a-InGaZnO4 (low density, 5.53 g/cc), O vacancy holding two H (charge +1; as two H on metals; the missing O was bonded to 2 In, 1 Ga and 1 Zn; nearest metals Ga at 1.7 Å, Zn at 2.0 Å, In at 2.6 Å, In at 2.9 Å and Ga at 3.1 Å) by HSE06 on r2SCAN geometries (remark: not checked against measurements; a learned potential made the glass; the structure isn't a minimum in HSE06; this form is never the stable one in HSE06) => standard deviation of the whole ESR pattern from In, Ga and H hyperfine splittings 17.0 mT, standard deviation of the whole ESR pattern from In, Ga and H hyperfine splittings (without the nucleus that adds most) 6.4 mT, participation ratio of the spin (as a share of a cell of about 170 atoms) 0.020